Computed values

[DFT-r2SCAN] BaAu2GaGe (space group I-4m2), In substituting for Ga, 11.1% In: DOS near EF (about ±0.4 eV) = 0.443 states/eV per atom
[DFT-HSE06] Fe2NiPt4In (space group Fmmm): total magnetic moment per atom = 1.09 μ_B/atom
[DFT-r2SCAN] CaPtAs (11-20) (space group P-6m2), d_slab = 8.4 Å: work function Φ = 3.89 eV
[r2SCAN+rVV10] CoNi3 (space group I4/mmm): calculated band-gap energy = 0.00 eV
[DFT-HSE06] SrZnO2 (space group Pnma), (100) surface, 11.6 Å film: nearest-neighbor distance averaged over all atoms = 2.038 Å, slab thickness d between the centres of the outermost atoms = 12.49 Å, minimum interatomic distance = 1.817 Å
[r2SCAN+D3(BJ)] HfBiTe (space group R-3m), free-standing 2D crystal, 2L: DOS near EF (about ±0.2 eV) = 0.401 states/eV per atom
[DFT-PBEsol] Rh4CuZnGa2 (space group P4/mmm), Rh_Zn^0, calculated in a cell of 32 atoms: DOS near EF (about ±0.4 eV) = 0.753 states/eV per atom
[DFT-r2SCAN] RbNaZnS2 (space group C2/c): a-axis length = 8.076 Å, b lattice parameter = 11.72 Å, cell length c = 6.423 Å
[optPBE-vdW] In3Al3P4Sb2 (space group P1), neutral O interstitial, 24-atom cell, from the pure elements (remark: doubtful: it includes the strain energy of another functional's geometry): defect formation energy = -1.90 eV
[SevenNet-l3i5 (machine-learned potential)] ZrCo2P2 (space group P-3m1): bulk modulus = 172 GPa
[r2SCAN+rVV10+SOC] PbCdSTe (space group Pmm2), neutral Cd-on-Te antisite (next to 2 Cd and 4 Pb), 32-atom cell, from the pure elements (remark: doubtful: it includes the strain energy of another functional's geometry): defect formation energy = 1.51 eV
[r2SCAN+rVV10+SOC] Pd2AuSnSb (space group P3m1), Ga substituting for Sn, 1 in 6: DOS near EF (about ±0.4 eV) = 0.362 states/eV per atom
[HISS] La3Fe2N3P2 (space group I4/mmm): calculated band-gap energy = 0.00 eV
[SOGGA] CoNi5Zn6 (space group Cmmm), (010) surface, 17.4 Å film (remark: doubtful: it includes the strain energy of another functional's geometry): surface energy γ = 1.99 J m⁻²
[WC] Ag3Cu2Al (space group P3m1), Al_Cu^0 (site 2 of 2), 24-atom cell, chemical potentials of the pure elements (remark: doubtful: it includes the strain energy of another functional's geometry): defect formation energy = -0.94 eV
[DFT-HSE06] In2Al3PAs4 (010) (space group Cm), d_slab = 6.1 Å: ionization potential (IP) = 5.66 eV
[DFT-r2SCAN] CsSrSbBr6 (11-20) (space group P312), d_slab = 3.8 Å (remark: doubtful: the cells may differ in a second way, such as a distortion that only some of them made, so their differences needn't come from the stated change): calculated band-gap energy = 2.55 eV
[PBEsol+DMFT] MnAsSe4 (space group C2/m): largest persistent d-electron local moment in the paramagnet = 2.925 μB, max. d-shell μ_inst = 3.218 μB
[DFT-r2SCAN] ZrSb (space group Cmcm), V_Zr^0 (10-fold site), calculated in a cell of 36 atoms: DOS near EF (about ±0.4 eV) = 0.594 states/eV per atom
[DFT-PBEsol] WRuNiSi3 (space group R3m): C33 = 333.5 GPa, C44 = 47.71 GPa, polycrystalline Poisson's ratio ν (Hill average) = 0.365, isotropic aggregate VP = 5.812 km s⁻¹, isotropic aggregate VS = 2.683 km s⁻¹, Debye temperature from elastic wave velocities = 368.4 K
[DFT-PBEsol] CaCr2HfO6 (space group R3), Ni_Cr (site 1 of 2), 1 out of 8 (remark: doubtful): cell spin magnetic moment = 0.250 μB, maximum local spin moment = 2.323 μB
[r2SCAN+D4] CuAuO2 (10-10) (space group P63/mmc), d_slab = 5.2 Å: total magnetic moment per atom = 0.00 μ_B/atom
[DFT-HSE06] LaNiGeN (space group P4/nmm), neutral Ni-on-Ge antisite, 32-atom cell, from the pure elements (remark: doubtful: it includes the strain energy of another functional's geometry): defect formation energy = 1.66 eV
[PET-OMat-S (machine-learned potential)] Ti3Co2 (space group P4/mmm): C44 = 64.20 GPa, polycrystalline Poisson's ratio ν (Hill average) = 0.328, isotropic aggregate VP = 5.886 km s⁻¹, isotropic aggregate VS = 2.981 km s⁻¹, Debye temperature from elastic wave velocities = 413.3 K
[WC] Nb5Te4 (space group I4/m), Pb_Nb (12-fold site), 1 out of 15: DOS near EF (about ±0.4 eV) = 0.619 states/eV per atom
[vdW-DF2] Pd13Si2 (space group P-1), (100) surface, 9.7 Å film (remark: doubtful: it includes the strain energy of another functional's geometry): surface energy γ = 1.05 J m⁻²
[r2SCAN+SOC] Rb2CdSbH (010) (space group P21/m), d_slab = 7.1 Å: electron affinity χ = 1.61 eV
[DFT-HSE06] RhCu3 (100) (space group I4/mmm), d_slab = 5.5 Å: work function Φ = 4.52 eV
[r2SCAN+SOC] La2Ir4GaAs3 (space group P-4m2): DOS near EF (about ±0.4 eV) = 0.527 states/eV per atom
[DFT-r2SCAN] Nb3Al2C (space group P4132): a-axis length = 7.092 Å
[DFT (LDA)] ZrCoSi (010) (space group P21/m), d_slab = 3.8 Å: work function Φ = 3.48 eV
[DFT-PBEsol] SrAc2S2H4 (space group I4/mmm): mean atomic volume = 18.4 A^3/atom